First-principles data

According to GGA-PBEsol, Sr2MgOsO6 (Fm-3m, #225) (strained +4.5% in shear between [110] and [001]) has a mean distance to the nearest neighbour of 2.089 Å, a shortest distance from Mg to its first shell of neighbours of 2.015 Å and a longest distance from Mg to its first shell of neighbours of 2.016 Å.